Calculated properties

Calculations on an ordered monolayer of the carboxylic acid C12H25NO2 (R-COOH → RCOO* + ½ H2, R = 11-aminoundecyl) on clean Ni(111) (3.85 molecules/nm², 1 per cell) with r2SCAN+rVV10 on rev-vdW-DF2 geometries (remark: not checked against measurements; uncertain by about 0.2 μB) yield a spin moment change Δms of the FM slab on coating of 0.2 μB per molecule.

Calculations on an ordered monolayer of the phosphonic acid C12H11O3P (R-PO(OH)2 → RPO3H* + ½ H2, R = biphenyl-4-yl) on clean Co(0001) (4.76 molecules/nm², 2 per cell) with r2SCAN+rVV10 on rev-vdW-DF2 geometries (remark: not checked against measurements; uncertain by about 0.2 μB) yield a spin moment change Δms of the FM slab on coating of 0.1 μB per molecule.